Computed values

Within DFT-PBEsol, a neutral platinum self-interstitial in Pt5B2 (P-1) (B-rich limit, 28-atom supercell) is found to have a formation energy of 1.89 eV. A neutral nitrogen vacancy in Ti2NAs (P6_3/mmc) (32-atom supercell, referenced to the pure elements) was studied in DFT-HSE06 (remark: doubtful: it includes the strain energy of another functional's geometry), where its formation energy equals 4.36 eV. A neutral bismuth vacancy in NaGeBiTe3 (P3m1) (24-atom supercell, referenced to the pure elements) was studied in DFT-PBEsol, where its formation energy equals 2.37 eV. A neutral platinum antisite on the selenium site (site 3 of 4) in Pt5S5Se4Te (P3m1) (45-atom supercell, referenced to the pure elements) was studied in rVV10, where its formation energy equals 0.84 eV. Within rev-vdW-DF2, a neutral antimony self-interstitial in Sb4Se3 (R-3m) (Sb-rich limit, 28-atom supercell) is found to have a formation energy of 2.40 eV. Within DFT (LDA), a neutral As-on-Sb antisite in Al6As5Sb (Pmm2) (48-atom cell, from the pure elements) (remark: doubtful: it includes the strain energy of another functional's geometry) is found to have a formation energy of -0.60 eV. A neutral arsenic antisite on the phosphorus site (site 2 of 2) in Ga6NP2As3 (C2) (36-atom supercell, referenced to the pure elements) was studied in DFT-HSE06 (remark: doubtful: it includes the strain energy of another functional's geometry), where its formation energy equals 0.30 eV. Within DFT-PBEsol, a neutral hafnium vacancy in HfAuAl (P6_3/mmc) (36-atom supercell, referenced to the pure elements) (remark: doubtful: the cell's symmetry or starting geometry may have kept it from a lower structure) is found to have a formation energy of 1.11 eV. Within r2SCAN+D3(BJ)-ATM, a neutral W vacancy (site 3 of 3) in W3VS7Te (P3m1) (36-atom cell, from the pure elements) is found to have a formation energy of 5.92 eV. Within PET-OMat-S (machine-learned potential), a neutral yttrium vacancy (site 1 of 2) in Y3Sc2In3N8 (C2/m) (32-atom supercell, referenced to the pure elements) is found to have a formation energy of 8.23 eV. Within PET-MAD-S 1.6 (machine-learned potential), a neutral germanium vacancy (site 7 of 11) in Sn3Ge11 (R3m) (Ge-rich limit, 42-atom supercell) is found to have a formation energy of 1.22 eV. A neutral tellurium antisite on the selenium site (site 1 of 4) in Mn3Se4Te2 (P3m1) (36-atom supercell, referenced to the pure elements) was studied in DFT (LDA) (remark: doubtful: it includes the strain energy of another functional's geometry), where its formation energy equals 0.10 eV. Within DFT-r2SCAN, a neutral sulfur vacancy (3-fold site) in La4MnOS6 (P6_3mc) (24-atom supercell, referenced to the pure elements) (remark: not the ground state) is found to have a formation energy of 4.52 eV. A neutral sulfur antisite on the selenium site in CuIn5S4Se4 (P-42m) (28-atom supercell, referenced to the pure elements) was studied in r2SCAN+D3(BJ)-ATM, where its formation energy equals -0.20 eV. Within r2SCAN+rVV10, a neutral gallium vacancy (site 1 of 3) in Ga3B2P5 (R3m) (30-atom supercell, referenced to the pure elements) (remark: doubtful: it includes the strain energy of another functional's geometry) is found to have a formation energy of 3.20 eV. A neutral aluminum antisite on the gallium site in a sheet of GaAlSe3 (60-atom supercell, referenced to the pure elements) was studied in DFT-HSE06 (remark: doubtful: it includes the strain energy of another functional's geometry), where its formation energy equals -0.73 eV. Within r2SCAN+D3(BJ)-ATM, a neutral Zr-on-Na antisite in Na2ZrF6 (P-31m) (27-atom cell, from the pure elements) is found to have a formation energy of 4.68 eV. Within DFT-PBEsol, a neutral sulfur vacancy (site 6 of 7) in a sheet of Nb2Mo3S7Se3 (30-atom supercell, referenced to the pure elements) is found to have a formation energy of 2.92 eV. Within DFT-r2SCAN, a neutral O vacancy (site 2 of 4) in Ti3GeO8 (P2) (24-atom cell, from the pure elements) is found to have a formation energy of 5.25 eV. Within DFT-r2SCAN, a neutral bromine vacancy in a sheet of bismuth selenobromide (36-atom supercell, referenced to the pure elements) is found to have a formation energy of 2.27 eV. A neutral Cu interstitial in La3MoO6 (R-3) (40-atom cell, from the pure elements) was studied in DFT-HSE06 (remark: not the ground state; doubtful: two programs disagree under PBEsol), where its formation energy equals 3.61 eV. Within TM, a neutral tellurium antisite on the palladium site (6-fold site) in MgPd7As2Te2 (I4/mmm) (24-atom supercell, referenced to the pure elements) (remark: doubtful: it includes the strain energy of another functional's geometry) is found to have a formation energy of 1.48 eV. A neutral zinc antisite on the gold site (next to 1 Zn) in Ba6PtAu2Zn (R3) (30-atom supercell, referenced to the pure elements) was studied in PET-OMat-S (machine-learned potential), where its formation energy equals 1.26 eV. Within DFT-HSE06, a neutral Nb vacancy (site 2 of 2) in Nb2WMoSe8 (P3m1) (36-atom cell, from the pure elements) (remark: doubtful: it includes the strain energy of another functional's geometry) is found to have a formation energy of 5.42 eV. A neutral cobalt antisite on the aluminum site (site 1 of 3) in TiCo6Al5 (Cmmm) (36-atom supercell, referenced to the pure elements) was studied in MACE-MPA-0 (machine-learned potential), where its formation energy equals 1.82 eV. Within DFT-PBEsol, a neutral indium vacancy (site 3 of 3) in In5Al2Sb7 (P1) (42-atom supercell, referenced to the pure elements) (remark: doubtful) is found to have a formation energy of 2.26 eV. Within r2SCAN+D3(BJ), a neutral selenium vacancy (site 1 of 4) in Sb6S2Se4Te3 (P1) (30-atom supercell, referenced to the pure elements) is found to have a formation energy of 1.35 eV. A neutral tungsten antisite on the indium site (13-fold site) in Ti4WIn3 (P4/mmm) (32-atom supercell, referenced to the pure elements) was studied in DFT-HSE06 (remark: doubtful: it includes the strain energy of another functional's geometry), where its formation energy equals 0.27 eV. Within r2SCAN+D3(BJ)-ATM, a neutral Hf vacancy (site 5 of 6) in Hf6NbC4N3 (Cm) (42-atom cell, from the pure elements) (remark: doubtful: the cells may differ in a second way, such as a distortion that only some of them made, so their differences needn't come from the stated change) is found to have a formation energy of 5.58 eV. Within r2SCAN+D3(BJ)-ATM, neutral argon at an interstitial site in ZnIn3AsSe4 (P1) (36-atom supercell, referenced to the pure elements) (remark: doubtful: it includes the strain energy of another functional's geometry) is found to have a formation energy of 2.19 eV. Within PET-OMat-S (machine-learned potential), a neutral indium vacancy (site 6 of 7) in In7AlP6As2 (R3m) (48-atom supercell, referenced to the pure elements) is found to have a formation energy of 2.61 eV. Within DFT-PBEsol, a neutral ruthenium antisite on the niobium site in TiNbRu6 (P4/mmm) (32-atom supercell, referenced to the pure elements) is found to have a formation energy of 0.96 eV.